Simulation summary

DFT (PBEsol) predicts that RhPdAg4 (Pmmm, orthorhombic) has a near-Fermi-level density of states (DOS, window half-width ≈ 0.2 eV) of 0.555 states/eV per atom, a spin polarization near EF of -25.96 %, a Voigt–Reuss–Hill shear modulus of 49.31 GPa, a VRH-averaged elastic modulus E of 133.5 GPa, a highest spin moment of any atom of 0.534 Bohr magnetons and an isotropic Poisson ratio (VRH) of 0.353.
LDA (VWN) predicts that AlAgZn (P-6m2) (remark: doubtful) has a Fermi-surface average of vF of 8.617 10⁵ m/s.
PET-OMat-S (machine-learned potential) predicts that PtCu5 (P-62m, hexagonal) has a ΔHf of -0.1 eV per atom.
AM05 predicts that CsWBr6 (R-3m, rhombohedral) ((0001) biaxial strain, ε = +1.5%) has a near-Fermi-level density of states (DOS, window half-width ≈ 0.2 eV) of 1.347 states/eV per atom.